We ran GGA-PBE on AlRuLa2O6 [No. 123] and found that its electronic density of states near the Fermi level (within about 0.2 eV) is 0.291 states/eV per atom, its spin polarization P close to the Fermi level is -24.19 % and its highest spin moment of any atom is 0.515 Bohr magnetons.

We ran GGA-PBE on Ni2Pt2GeSi3 [No. 6] and found that its electronic density of states near the Fermi level (within about 0.2 eV) is 0.278 states/eV per atom.